{"compound": "Mo1 Pd4", "space_group": "I4/mmm", "method": "r2SCAN", "D(E) averaged from about 0.2 eV below to about 0.2 eV above EF [states/eV per atom]": 0.918}
{"compound": "ZnPbGe4N2", "space_group": "P-6m2", "method": "HSE06", "D(E) averaged from about 0.2 eV below to about 0.2 eV above EF [states/eV per atom]": 0.360}
{"compound": "Br2 Li4 O1", "space_group": "I4/mmm", "system": "+2% biaxial (110) strain at constant perpendicular cell length", "method": "AM05", "elastic strain energy [meV per atom]": 2.991, "average in-plane normal stress (+ tensile, − compressive) [GPa]": 1.492}
{"compound": "Pt4 Rh3", "space_group": "Immm", "system": "under uniaxial strain of -1.2% in the [001] direction", "method": "PBEsol", "V/N [A^3/atom]": 14}
{"compound": "Al12 Co3 Ni1 Ta8", "space_group": "R-3m", "system": "external pressure of 10 GPa", "method": "PBEsol", "V/N [A^3/atom]": 14}
{"compound": "Co4 Ir2 Mo1 Nb1", "space_group": "Cmmm", "method": "BEEF-vdW", "total magnetic moment per atom [μB per atom]": 0.1}
{"compound": "Ni4 Pd3 Pt1", "space_group": "I4/mmm", "method": "HSE06", "total magnetic moment per atom [μB per atom]": 0.7}
{"compound": "Bi5 La6 Sb1", "space_group": "C2/m", "system": "under uniaxial strain of -1.5% in the [100] direction", "method": "vdW-DF", "D(E) averaged from about 0.4 eV below to about 0.4 eV above EF [states/eV per atom]": 0.194}
{"compound": "Hg4ZnSeTe4", "space_group": "I-4m2", "method": "PET-OMAD-S (machine-learned potential)", "min. optical phonon freq. at Γ (imag. as negative) [cm⁻¹]": 15.36}
{"compound": "C₉H₆CrO₃", "space_group": "P2₁/m", "system": "external pressure of 2 GPa", "method": "HSE06+D3", "theoretical bandgap [eV]": 4.3}
{"compound": "Ag5 Al2", "space_group": "I4/mmm", "system": "external pressure of 7.5 GPa", "method": "optB88-vdW", "V/N [A^3/atom]": 16}
{"compound": "C2H10N2OSe3W", "space_group": "P21/c", "method": "rVV10", "remark": "without LO-TO splitting", "highest optical phonon frequency at Γ [cm⁻¹]": 3146}